Calculated properties

compound  symmetry  case  theory  remark  result
a free-standing (111) film of 5 cation layers cut from cubic (Fm-3m) ZrO2  -  with 4 H2O taken up on each face per 45 Å² cell  r2SCAN+rVV10  not checked against measurements; the film left that phase as it relaxed, and what it became depends on the search  mean bond length of OH bound to 3 cations (at the surface) 2.35 Å; mean Bader charge of OH bound to 3 cations (at the surface) -0.72 e; mean bond length of H2O bound to 1 cation (at the surface) 2.49 Å; mean Bader charge of H2O bound to 1 cation (at the surface) -0.02 e
Al$_{2}$SiO$_{5}$ glass  -  reaction Si-O + H2O → Si-OH + H-O of one molecule with one Si-O bond, at one 1.6 Å bond picked as typical, with the attacked Si bonded to 4 O, and the leaving O to 2 Si at an angle of 137° to the bond  r2SCAN on r2SCAN+rVV10 geometries  barely checked against measurements; a learned potential made the glass; other bonds change too; probably about 0.2 eV too low, to judge by coupled cluster on molecules; the search is unsure in glasses with a metal; the attacked bond doesn't fully break; a higher saddle may lie on the way  transition-state energy (relative to the free gas and the empty glass) 1.81 eV
amorphous InGaZnO4 with 6.9 OH per nm²  -  Mo atom (in MoO2; bonded to 2 O, and to 2 O of the surface) of the adsorbed product of the step O-H* + O-MoO2Cl* → (O)2MoO2* + HCl (earlier: MoO2Cl2 binds at O-H and loses Cl as HCl), coverage 0.86 per nm²  HSE06 ΔSCF on r2SCAN+rVV10 geometries  its lab check passed, but had no case like this; one small patch, and a learned potential made the glass; the surface is metastable, as it has a lower form; its calibration, in a metal, may not carry over; the product may have lower forms; less sure, as electrons probably drifted into a level that the hole pulls down; functionals disagree widely; less sure for a transition metal in a compound  core-level Mo 3d5/2 binding energy (from the vacuum level of the adsorbate-free surface, calibrated to one measured line) 237.78 eV
clean (0001) facet of Ru  -  reaction SiMe3(NHSiMe3) → C6H18NSi2* + H* (by C-H scission; SiMe3(NHSiMe3) = hexamethyldisilazane), 1.01 nm² cell, gas at 10 Pa  transition-state theory on r2SCAN+rVV10  this method missed its lab check on sticking probabilities; assumes that the H is carried off; with estimated vibrations  log10 of the net rate per site in s⁻¹, ignoring competing reactions (150 °C) 4.3; log10 of the net rate per site in s⁻¹, ignoring competing reactions (250 °C) 4.2; log10 of the net rate per site in s⁻¹, ignoring competing reactions (350 °C) 4.0; log10 of the net rate per site in s⁻¹, ignoring competing reactions (450 °C) 3.4
180° ferroelectric domain wall parallel to (100) in the polar orthorhombic (Pca2_1) phase of HfO$_{2}$  -  with the tetragonal pattern kept and the polar layers in register, at -3% biaxial strain across the polar axis  r2SCAN+rVV10  not checked against measurements  calculated band gap (of a single domain, on the supercell's k-mesh) 4.89 eV; calculated band gap (with the walls, on the supercell's k-mesh) 4.75 eV; valence band edge relative to a single domain's 0.03 eV; conduction band edge relative to a single domain's -0.10 eV
unpassivated, adsorbate-free p(2x2) Si$_{0.5}$Ge$_{0.5}$(100) with buckled surface dimers  -  reaction AsH3 → AsH2* + H*, 1.22 nm² cell  rev-vdW-DF2//r2SCAN+rVV10  not checked against measurements; one random arrangement of the alloy  reaction energy (from the separated reactants to the adsorbed products) -1.47 eV
dissociation of surface-bound cyclo[CH$_{2}$CH$_{2}$CH$_{2}$CH$_{2}$CH$_{2}$CH] into cyclo[CH$_{2}$CH$_{2}$CH$_{2}$CH$_{2}$CHCH]* and H* on Mo$_{3}$Si(110) terminated by Si  -  -  optB88-vdW//rev-vdW-DF2  the same calculation in rev-vdW-DF2 missed its lab check  activation barrier from the adsorbed reactant 1.26 eV
La_Hf + V_O complex at the (010)-plane 180° domain wall in Pca2₁ orthorhombic HfO$_{2}$  -  with the tetragonal pattern kept and the polar layers in register, charge +1, defect at (0, 0, 0) and (-0.25, -0.25, -0.25) of the non-polar parent's cell, 3-fold O site, one defect per 53 Å² of wall, wall moving with oxygen staying in its cation tetrahedron  r2SCAN on r2SCAN+rVV10 geometries  not checked against measurements  barrier for the same area of wall without the defect 0.282 eV
α-cristobalite SiO2(101) with 4.9 single silanols per nm²  -  band of the torsion of OH bonded to Si (one mode per cell) at the reacting site before the step O-HfCl3* + H2S → O-HfCl2(SH)* + HCl (earlier: HfCl4 binds at O-H and loses Cl as HCl), 1.6 nm² cell  r2SCAN+rVV10  such values missed their lab check in r2SCAN+rVV10  harmonic wavenumber 509 cm-1; harmonic wavenumber with D in place of H 369 cm-1
wurtzite Zn$_{0.67}$Mg$_{0.33}$O doped with Li on 8.33% of cation sites and charge-compensated by vacancies on 4.17% of the O sites  -  stress-free, one quasi-random Zn28Mg16Li4O46 cell  r2SCAN+rVV10  -  effective coordination number of Zn 3.9; mean bond length of Zn 1.963 Å; effective coordination number of Mg 3.9; mean bond length of Mg 1.958 Å; effective coordination number of Li 3.0; mean bond length of Li 1.892 Å
wurtzite Al0.83Sc0.17N with Y on 4.17% of the cation sites  -  stress-free, one quasi-random Al38Sc8Y2N48 cell  r2SCAN+rVV10  -  volume per cation site 22.43 Å³; c/a ratio 1.569; mean internal parameter u 0.3877
nitrided SiO2 on Si(110)  -  Si dangling bond (backed by three O) (charge 0; spin moment 1 μB; 6.1 Å into the amorphous SiO2 from the interface; nearest its centre are Si at 0.0 Å, O at 1.6 Å and O at 1.6 Å) in a stack  PBEsol on HSE06 geometries  atoms' shifts narrowly missed their lab check; one small model of the interface  initial-state Si 2p binding-energy shift caused by the defect (one atom 0.0 Å from the defect's centre) 0.26 eV; initial-state O 1s binding-energy shift caused by the defect (mean over 3 atoms 1.6 Å from the defect's centre) 0.11 eV; initial-state Si 2p binding-energy shift caused by the defect (one atom 3.0 Å from the defect's centre) 0.03 eV; initial-state Si 2p binding-energy shift caused by the defect (mean over 2 atoms 3.1 Å from the defect's centre) 0.02 eV; initial-state O 1s binding-energy shift caused by the defect (one atom 3.2 Å from the defect's centre) 0.02 eV; initial-state O 1s binding-energy shift caused by the defect (mean over 2 atoms 3.5 Å from the defect's centre) 0.01 eV
amorphous 2:2:1 indium-gallium-zinc oxide  -  O atom (bonded to 2 In and 1 Ga; 3.92 Å from the defect) at interstitial H (charge -1; as H on metal; nearest metals In at 1.9 Å, In at 1.9 Å, Zn at 3.0 Å, Ga at 3.3 Å and In at 3.4 Å)  LAK on r2SCAN geometries  such values missed their lab check; a learned potential made the glass; usually not the lowest form at this charge  quadrupole coupling C_Q of ¹⁷O -3.47 MHz
L12 TaIr$_{3}$  -  -  TASK  not checked against measurements  product ρλ of resistivity and mean free path (constant mean free path) 13.7 ×10⁻¹⁶ Ω m²
the product complex of the gas-phase reaction Si(OCH3)3(CH2CH2CH3) + Si(OH)(OSiH3)3 → Si(OCH3)2(CH2CH2CH3)(OSi(OSiH3)3) + CH3OH  -  singlet; second reactant: a molecular model of a lone silanol; surface modeled: silica  ωB97X-D3(BJ)  -  Si-O distance (bond that the reaction breaks) 3.35 Å; Si-O Mayer bond order (bond that the reaction breaks) 0.03; H-O distance (bond that the reaction breaks) 2.81 Å; H-O Mayer bond order (bond that the reaction breaks) 0.00; Si-O distance (bond that the reaction forms) 1.63 Å; Si-O Mayer bond order (bond that the reaction forms) 1.13
unimolecular decomposition of IrO$_{2}$Br(g) to IrOBr(g) and O(g)  -  -  r2SCAN-D4//ωB97X-D3(BJ)  not checked against measurements  bond dissociation energy at 0 K 5.34 eV
the gas-phase dissociative electron attachment e⁻ + IrCp(CNMe) → Ir(CNMe) + Cp⁻  -  CNMe: methyl isocyanide  B2GP-PLYP-D3(BJ)//ωB97X-D3(BJ)  not checked against measurements; a ground state's spin is unsure  thermochemical threshold energy at 0 K 1.38 eV
clean C54-TiSi$_{2}$(001)  -  reaction MoCl5 → MoCl4* + Cl* at a full inhibitor layer of aniline (bound by aniline → C6H6N* + H*; 4.5 per nm²), 1.57 nm² cell, gas at 10 Pa  transition-state theory on rev-vdW-DF2//r2SCAN+rVV10  not checked against measurements; from a constrained structure, not a true saddle; its electronic state is in doubt; other bonds change too; the adsorbed precursor is ionized, so this holds only at about one per cell; the inhibitors move aside, over an unknown barrier; the slab has a lower form; the top may be a constrained point on the way into the layer; with estimated vibrations  log10 of the rate constant of the reaction from the adsorbed state in s⁻¹ (400 °C) -6.7
aluminum cluster (n = 2) on a bare TaN(100) substrate in the distorted cubic phase  -  lowest form found, unreacted with the surface  r2SCAN+rVV10  this method missed its lab check; the program warned about an electronic state; the slab's magnetism may be an artefact; a soft, vacancy-free slab, unlike the real crystal  binding energy per atom against isolated adatoms (positive if bound) 0.12 eV; energy to detach one atom as an isolated adatom 0.24 eV; energy per atom relative to the bulk metal 0.24 eV; binding energy per atom against free atoms (positive if bound) 3.50 eV
amorphous indium zinc oxide with an atomic In:Zn ratio of 1:2  -  O atom (bonded to 3 In and 1 Zn; 3.77 Å from the defect) at an O vacancy holding two H (charge 0; as two H on metals; the missing O was bonded to 4 In; nearest metals In at 2.3 Å, In at 2.6 Å, In at 2.6 Å, In at 2.8 Å and Zn at 3.0 Å)  DFT-r2SCAN  such values missed their lab check; a learned potential made the glass  quadrupole coupling C_Q of ¹⁷O 2.34 MHz; field-gradient asymmetry η 0.45
the gas-phase dissociative electron attachment e⁻ + Zn(OH)(dmap) → Zn(dmap) + OH⁻  -  dmap: 1-dimethylamino-2-propoxo  B2GP-PLYP-D3(BJ)//ωB97X-D3(BJ)  not checked against measurements  thermochemical threshold energy at 0 K 2.59 eV
Si  Fd$\bar{3}$m, No. 227  ordered alloy formed by replacing 1 out of every 8 Si atoms with B, neutral Si7B cell of symmetry P-43m, in shear on (111) along [11-2], other stresses relaxed  DFT-r2SCAN  -  volume change (at 38.5% shear strain) -3.3 %
amorphous indium zinc oxide with an atomic In:Zn ratio of 1:1  -  Zn atom (bonded to 3 O; to 4 O without the defect; 1.70 Å from the defect) at an O vacancy (charge 0; the missing O was bonded to 1 In and 3 Zn; nearest metals In at 1.5 Å, Zn at 1.7 Å, Zn at 2.4 Å, Zn at 2.4 Å and In at 3.4 Å)  DFT-r2SCAN  such values missed their lab check; a learned potential made the glass  quadrupole coupling C_Q of ⁶⁷Zn 13.7 MHz; field-gradient asymmetry η 0.18
m-Hf$_{0.5}$Zr$_{0.5}$O$_{2}$ (100) slab in vacuum (P21/c, 6 cation layers)  -  Hf and Zr in alternate planes, with 3 H2O taken up on each face per 27 Å² cell  r2SCAN+rVV10  not checked against measurements  mean bond length in cation layer 1 (counted from the surface, mean of both faces) 2.138 Å; mean bond length in cation layer 2 (counted from the surface, mean of both faces) 2.136 Å; mean bond length in cation layer 3 (counted from the surface, mean of both faces) 2.135 Å
1L-HfSe$_{2}$ on polar 1L-In$_{2}$S$_{3}$ (α-In$_{2}$Se$_{3}$ type)  -  1×1 on 1×1 cells, the polar layer strained to fit, the polar layer's dipole towards HfSe2, which lies on its fourfold side  rev-vdW-DF2 with spin-orbit coupling  not checked against measurements  calculated band gap 0.23 eV
amorphous gallium zinc oxide with an atomic Ga:Zn ratio of 1:1  -  O atom (bonded to 2 Ga and 1 Zn; 3.96 Å from the defect) at an O vacancy (charge 0; the missing O was bonded to 3 Ga; nearest metals Ga at 1.5 Å, Ga at 1.7 Å, Ga at 2.7 Å, Zn at 3.1 Å and Zn at 3.2 Å)  LAK on r2SCAN geometries  such values missed their lab check; a learned potential made the glass  quadrupole coupling C_Q of ¹⁷O 4.66 MHz
first intermediate in the aqueous cleavage of the Sn-O bond of Sn(CH3)(OH)2-OSn(OH)2CH3 (a cluster model of a tin-oxo resist) by oxalic acid  -  3 further explicit waters, etchant at 1 mol/L, a path on which the metal first binds the new group; at this point: with the bond whole and a new group other than water on the metal  ωB97M-V/SMD//B3LYP-D4  -  Sn-O Wiberg bond order (bond to the leaving group) 0.73; intrinsic atomic orbital charge on the central Sn 1.84 e; intrinsic atomic orbital charge on the leaving O -1.02 e
the reaction cyclo[C(CHC)CHCHCHCH]* + O* → cyclo[C(CHC)CCHCHCH]* + OH* on Ir(111)  -  -  harmonic transition-state theory on optB88-vdW//rev-vdW-DF2  the same calculation in rev-vdW-DF2 missed its lab check on barriers; the barrier may be too low, as DFT didn't follow the whole path  log10 of the forward rate constant in s⁻¹ (200 °C, per site at unit coverages) -1.8; log10 of the forward rate constant in s⁻¹ (300 °C, per site at unit coverages) 0.8; log10 of the forward rate constant in s⁻¹ (400 °C, per site at unit coverages) 2.7; log10 of the backward rate constant in s⁻¹ (300 °C, per site at unit coverages) 8.0
Ge(100)-(2×1), with one OH and one H on each dimer, and every OH on the same side of the row  -  band of the torsion of CH3 bonded to N (mixed with the skeletal bend at Hf bonded to three N and O; 2 modes per cell) at the reacting site after the step O-H* + Hf(NMe2)4 → O-Hf(NMe2)3* + HNMe2, 1.3 nm² cell  r2SCAN+rVV10  the product may have lower forms  harmonic wavenumber (intensity-weighted mean) 309 cm-1; harmonic wavenumber with D in place of H 265 cm-1
CoSi$_{2}$  Fm$\bar{3}$m, No. 225  silicon self-interstitial  DFT-r2SCAN  not checked against measurements; its lowest form is Si on Co's site plus Co interstitial; the vibrations may not be converged with the k-points  Vineyard attempt frequency 270 THz
ZnS  F$\bar{4}$3m, No. 216  Mn substituting for Zn at an intrinsic stacking fault (ISF) on (111), charge 0  DFT-r2SCAN  not checked against measurements  segregation energy (on the site nearest the fault plane, negative if bound) -0.014 eV; change in the fault energy per 1% of sites (estimated for a dilute random solution) -0.3 mJ/m²
amorphous 2:1:1 indium-gallium-zinc oxide  -  O atom (neighbours In at 2.05 Å (which has 4 O), In at 2.07 Å (5 O), In at 2.12 Å (5 O); 2.22 Å from the defect) at an O vacancy (charge +2; the missing O was bonded to 2 In and 2 Ga; nearest metals In at 2.2 Å, In at 2.5 Å, Ga at 2.5 Å, Ga at 2.6 Å and In at 3.0 Å)  LAK ΔSCF on r2SCAN geometries  not checked against measurements; a learned potential made the glass; includes a lasting rearrangement of the glass; without the cell's charged background, about 0.2 eV higher per unit of positive charge  core-level O 1s binding-energy shift (relative to its element's mean in the defect-free film) 0.09 eV